Simulation summary

amorphous InGaZnO4 of low density (5.24 g/cm³), O atom (bonded to 1 In and 2 Ga; 3.53 Å from the defect) at an O vacancy holding one H (charge -1; as H on metal; the missing O was bonded to 2 In and 1 Ga; nearest metals In at 1.6 Å, In at 2.0 Å, In at 2.9 Å, In at 3.5 Å and Ga at 3.5 Å) by DFT (r2SCAN) (remark: not checked against measurements; a learned potential made the glass; metals trap two of the electrons, and in HSE06 such forms are almost never as stable as charge +1; without the cell's charged background, about 0.2 eV higher per unit of positive charge; with the core hole its sign may differ) -> initial-state ΔBE(O 1s) vs. the O mean in the defect-free film -0.14 eV, initial-state chemical shift of the O 1s XPS binding energy from the same atom's defect-free value -0.54 eV